DFT results

| crystal | case | method | remark | harmonic wavenumber [cm^-1] | anharmonic frequency (Morse estimate) [cm^-1] | vibrational wavenumber in the harmonic approximation with hydrogen exchanged for deuterium [cm^-1] |
|---|---|---|---|---|---|---|
| NH$_{2}$/NH-terminated β-Si$_{3}$N$_{4}$(0001) (6.0 NH$_{2}$ nm⁻², 6.0 NH nm⁻²) | band of the antisymmetric N-H stretch of NH2 bonded to Si (one mode per cell) at the reacting site after the step Ru(chd)(CO)3 → Ru(chd)(CO)2* + CO (chd = 1,3-cyclohexadiene), simulation cell of 1.5 nm² | r2SCAN+rVV10 | such values missed their lab check in r2SCAN+rVV10; the product may have lower forms | 3566 | 3408 | 2626 |